At the r²SCAN+rVV10 level, In4Al4Se7S (Pm) shows a hole mass (harmonic mean over directions) of 0.809 m_e and an energy of mixing from InAlS2 and InAlSe2 in the Pnma structure of -1.977 meV/atom.
At the TM level, a neutral zirconium-site vacancy (VZr) (14-fold site) in rhombohedral OZr4 (No. 148) (30-atom cell, Zr-rich) (remark: doubtful: it includes the strain energy of another functional's geometry) shows a formation energy of 3.29 eV.
At the hybrid DFT (HSE06) level, monoclinic AlO4W (No. 12) shows a calculated smallest direct gap of 2.393 eV.
According to rVV10, TaSn2S3Se3 (P3m1) has a formation energy of -0.52 eV per atom.
According to PET-MAD-S 1.6 (machine-learned potential), tetragonal ordered Sr0.75Ca0.25Ag2Al2 (No. 107) has a transverse speed of sound in a polycrystal of 2.075 km/s and an elastic Debye temperature of 248.3 K.
At the DFT-PBEsol level, a gallium substitutional on tin (GaSn) in monoclinic Nb2O7Sn2 (No. 12) (25% Ga) (remark: doubtful: differences from other cells or methods may come from unequal k-meshes, smearings or other settings) shows a largest spin moment on one atom of 0.186 μB.
According to DFT (r2SCAN), a selenium substitutional on sulfur (SeS) in stannite-type silver zinc tin sulfide (1 in 16) has a lattice constant a of 5.502 Å, a lattice constant c of 12.22 Å, a mean distance from the doped site to its 4 nearest neighbours of 2.589 Å and a change in volume per atom of 0.875 %.
At the hybrid DFT (HSE06) level, an oxygen substitutional on nitrogen (ON) (site 1 of 3) in triclinic sodium tricyanomethanide (No. 2) (1 in 18) shows a substitution energy of -1.07 eV.
At the PBEsol+SOC level, a (0001) slab of CoRu4 (about 11 Å thick ({111} on the underlying cubic axes)) shows a density of states within about 0.2 eV of the Fermi level of 1.436 states/eV per atom, a largest spin moment on one atom of 1.117 μB and a largest orbital moment on one atom, in size of 0.076 μB.
According to r²SCAN+rVV10+SOC, a cubic F3Pb(001) slab (No. 225) (18.0 Å film) has a surface energy of 0.19 J/m².
According to hybrid DFT (HSE06), a tellurium substitutional on bromine (TeBr) in tetragonal BrH2ISr2 (No. 99) (1 in 4) has a lattice constant a of 4.273 Å, a lattice constant c of 8.295 Å, a mean distance from the doped site to its 8 nearest neighbours of 3.314 Å and a change in volume per atom of 2.295 %.
At the BEEF-vdW level, a zinc substitutional on indium (ZnIn) in rhombohedral In3Pd4 (No. 148) (1 in 12) shows a density of states within about 0.4 eV of the Fermi level of 0.383 states/eV per atom.